{"compound": "indium(II) sulfide", "space_group": "Pnnm", "system": "at a temperature of 600 K", "method": "r²SCAN", "frequency at 50% cumulative lattice thermal conductivity for 100 nm grains [cm-1]": 42, "frequency at 90% cumulative lattice thermal conductivity for 100 nm grains [cm-1]": 98}